At the AMSET without the carriers' screening of phonons (r²SCAN's bands fitted to HSE06's, with spin-orbit coupling) level, Cu₂MgSiTe₄ [No. 121] shows an AMSET-calculated mobility at 600 K for an electron concentration of 10¹⁹ cm⁻³ of 57 cm² V⁻¹ s⁻¹.

According to AMSET without the carriers' screening of phonons (r²SCAN's bands fitted to HSE06's, with spin-orbit coupling), monoclinic zinc diarsenide has an AMSET-calculated mobility at 600 K for an electron concentration of 10¹⁹ cm⁻³ of 177 cm² V⁻¹ s⁻¹.

At the AMSET without the carriers' screening of phonons (r²SCAN's bands fitted to HSE06's, with spin-orbit coupling) level, CsAgTe3 [C2/c] shows an AMSET-calculated mobility at 600 K for an electron concentration of 10¹⁹ cm⁻³ of 70 cm² V⁻¹ s⁻¹.